Simulation summary

Q: What does HSE06 give for calcium vanadium oxide (CaVO$_{2}$) (R$\bar{3}$m, no. 166) (remark: not the ground state)?
A: The lowest optical-branch frequency at the BZ center (negative for an imaginary mode) is 208.7 cm⁻¹.

Q: What does MS-B86bl give for the Co-Cu compound CoCu$_{4}$ (C2/m, no. 12)?
A: The near-Fermi-level density of states (DOS, window half-width ≈ 0.4 eV) is 0.423 states/eV per atom, the spin polarisation near the Fermi level is -30.97 % and the largest local magnetic moment (spin contribution) is 1.803 μ_B.